{"formula": "Ca2ScNi7P3", "sg": "I-4m2", "xc": "r²SCAN", "interband ε2 (0.5 eV)": 46, "interband ε2 (0.75 eV)": 55, "interband ε2 (1 eV)": 36, "interband ε2 (1.25 eV)": 29, "interband ε2 (1.5 eV)": 22, "interband ε2 (2 eV)": 14}
{"formula": "Sc2MgIn5", "sg": "Pbam", "xc": "r²SCAN", "interband ε2 (0.5 eV)": 29, "interband ε2 (0.75 eV)": 23, "interband ε2 (1 eV)": 27, "interband ε2 (1.25 eV)": 42, "interband ε2 (1.5 eV)": 46, "interband ε2 (2 eV)": 31}
{"formula": "MgTiCoPt", "sg": "F-43m", "xc": "r²SCAN", "interband ε2 (0.5 eV)": 57, "interband ε2 (0.75 eV)": 19, "interband ε2 (1 eV)": 13, "interband ε2 (1.25 eV)": 18, "interband ε2 (1.5 eV)": 23, "interband ε2 (2 eV)": 27}
{"formula": "HfCoNi2", "sg": "P4/mmm", "xc": "r²SCAN", "interband ε2 (3 eV)": 24, "interband ε2 (5 eV)": 9.0}